Computed values

SrPbMo2O8 (space group I-4m2) by HSE06 -> calculated band gap E_g 4.85 eV
hexagonal CsF2I (space group P6_3/mmc) by r2SCAN -> calculated band gap E_g 3.00 eV
cubic AuCa2Sb (space group Fm-3m) by HSE06 -> calculated band gap E_g 0.36 eV
orthorhombic cesium tellurate (space group Pnma) by HSE06 -> calculated band gap E_g 4.92 eV
monoclinic ordered BaAg3In0.5Al0.5 (space group C2/m) by r2SCAN -> calculated band gap E_g 0.00 eV
rhombohedral AsCuS (space group R-3m) by HSE06 -> calculated band gap E_g 0.00 eV
wurtzite cobalt monoxide (space group P6_3mc) by HSE06 -> calculated band gap E_g 2.22 eV
monoclinic HoPm2Rb3Se6 (space group C2/m) by HSE06 (remark: 4f levels left out) -> calculated band gap E_g 2.67 eV